First-principles data

According to r²SCAN+D3(BJ), Au2Bi2ZrO4Se2 [I4/mmm, no. 139] has an atomic volume of 16.4 Å³ per atom.
At the hybrid DFT (HSE06) level, Eu2H3F [P-3m1] shows an atomic volume of 13.5 Å³ per atom.